Calculated properties

Formula	System	Method	Remark	C_Q(¹⁷O) [MHz]	EFG asymmetry parameter η
InGaZnO4 quenched into the amorphous state at 270 K ps⁻¹	O atom (bonded to 1 In, 1 Ga and 2 Zn; 3.53 Å from the defect) at interstitial H (charge +1; as a hydroxyl; nearest metals In at 2.4 Å, In at 2.6 Å, Zn at 2.8 Å, Zn at 2.8 Å and Ga at 2.8 Å)	DFT (r2SCAN)	such values missed their lab check; a learned potential made the glass	-2.49	0.41